Computed values

| crystal | symmetry | method | absorption of a small sphere in water (400 to 700 nm) [μm²/μm³] | absorption of a small sphere in water (700 to 1350 nm) [μm²/μm³] |
|---|---|---|---|---|
| La3Ni2Cu2Si4 | No. 71 | DFT-r2SCAN | 17 | 8.1 |
| BaLaRh4 | No. 216 | DFT-r2SCAN | 15 | 4.0 |
| Ba2SrGeO | P4/mmm | r2SCAN+rVV10 | 17 | 5.5 |
| ScAuZn11 | C2/m | DFT-r2SCAN | 10 | 3.9 |
| Pt2SbS4 | No. 88 | DFT-r2SCAN | 5.9 | 3.4 |
| Sc3NiGe3 | No. 12 | DFT-r2SCAN | 14 | 7.1 |
| NiAsP | No. 31 | DFT-r2SCAN | 8.4 | 2.6 |
| Ca3Au4Zn2Sn2 | No. 164 | DFT-r2SCAN | 22 | 5.1 |